Calculated properties

DFT-r2SCAN run on one H sitting in an O vacancy of amorphous In-Nb oxide having In:Nb = 5:1 (remark: a learned potential made the glass; not checked against measurements; leaves out levels buried in the valence band; some of its traps are shallow in r2SCAN, and may ionise in a larger cell) finished: scatter (standard deviation) over sites of the occupied Kohn-Sham defect level, q = -1 = 0.34 eV